Calculated properties

* Al2O3: α-Al2O3 with 1 Mg and 2 H added, and 1 Al removed, in charge state +1, structure f0f19e: PBEsol net change in energy since the start -0.54 eV